First-principles data

formula & symmetry & case & functional & result \\
\hline
Li3BeTeCl3 & R3m & wavelength: 1064 & crystal optics for second-harmonic generation (r²SCAN+rVV10's bands, shifted to HSE06's gap) & Δn at 1064 nm 0.065; short-wavelength phase-matching limit of the SHG output 433 nm \\
RbK₂(TeO₃)F & Cm, no. 8 & wavelength: 1064 & crystal optics for second-harmonic generation (r²SCAN's bands, shifted to HSE06's gap) & Δn at 1064 nm 0.042; short-wavelength phase-matching limit of the SHG output 370 nm \\
LiGaSi₂N₄ & Pmn2₁, no. 31 & wavelength: 1064 & crystal optics for second-harmonic generation (r²SCAN+rVV10's bands, shifted to HSE06's gap) & Δn at 1064 nm 0.031; short-wavelength phase-matching limit of the SHG output 559 nm \\
lithium calcium germanate & I4̄2m, no. 121 & wavelength: 1064 & crystal optics for second-harmonic generation (r²SCAN's bands, shifted to HSE06's gap) & Δn at 1064 nm 0.010 \\
Sn(OH)₂ & Fdd2, no. 43 & wavelength: 1064 & crystal optics for second-harmonic generation (r²SCAN+rVV10's bands, shifted to HSE06's gap) & Δn at 1064 nm 0.037; short-wavelength phase-matching limit of the SHG output 667 nm \\
RbKCdSiS₄ & I4̄, no. 82 & wavelength: 1064 & crystal optics for second-harmonic generation (r²SCAN's bands, shifted to HSE06's gap) & Δn at 1064 nm 0.075; short-wavelength phase-matching limit of the SHG output 507 nm \\
ordered Ga₀.₅Al₀.₅N & P3m1, no. 156 & wavelength: 1064 & crystal optics for second-harmonic generation (r²SCAN+rVV10's bands, shifted to HSE06's gap) & Δn at 1064 nm 0.030; short-wavelength phase-matching limit of the SHG output 672 nm \\
LiBaSb & P63/mmc & - & an independent-particle absorption spectrum (r²SCAN+rVV10, shifted to G0W0's gap) & Δn at 1064 nm 0.175; optical constant n at 1064 nm 2.92; computed absorption onset relative to the band gap 0.22 eV \\
Ca₂MgSi₃N₆ & P1, no. 1 & wavelength: 1064 & crystal optics for second-harmonic generation (PBE's bands, shifted to HSE06's gap) & Δn at 1064 nm 0.034; short-wavelength phase-matching limit of the SHG output 635 nm \\
Li₅Ti₃Ge₂B₅O₂₀ & C2, no. 5 & wavelength: 1064 & crystal optics for second-harmonic generation (r²SCAN's bands, shifted to HSE06's gap) & Δn at 1064 nm 0.005 \\